compound  space group  theory  result
Y2PdGe2 (yttrium palladium germanide)  #12  DFT (r2SCAN)  number of electrons in occupied 4d states per Y atom 2.0; band center ε_4d − EF of occupied Y states -2.30 eV; number of electrons in occupied 4d states per Pd atom 9.2; band center ε_4d − EF of occupied Pd states -3.54 eV; number of electrons in occupied 4s states per Ge atom 1.3; band center ε_4s − EF of occupied Ge states -8.90 eV
PtO(PO4)  #15  DFT (r2SCAN)  number of electrons in occupied 5d states per Pt atom 7.3; band center ε_5d − EF of occupied Pt states -4.51 eV; number of electrons in occupied 3p states per P atom 1.1; band center ε_3p − EF of occupied P states -5.79 eV; number of electrons in occupied 2p states per O atom 4.9; band center ε_2p − EF of occupied O states -3.55 eV